Simulation summary

- hexagonal CsLiO (P63/mmc): SCAN electron effective mass 0.49 mₑ
- monoclinic LaLuO7Si2 (C2): revTPSS electron effective mass 0.48 mₑ
- tetragonal CdS4Sc2 (I-4): SCAN electron effective mass 1.38 mₑ
- monoclinic SbScSeTe2 (P21/m), -3% equibiaxial strain in (001): r2SCAN+D3(BJ) electron effective mass 0.63 mₑ
- cubic Cs2I6KSb (Fm-3m): DFT-PBE electron effective mass 0.40 mₑ
- InSe (indium monoselenide), 2D form, under an in-plane biaxial strain of +3%: DFT-PBE electron effective mass 0.17 mₑ
- MgGeO3 (C2/m): GLLB-SC electron effective mass 0.42 mₑ
- monoclinic CdHgTe4Zn2 (Cm): PW91 electron effective mass 0.04 mₑ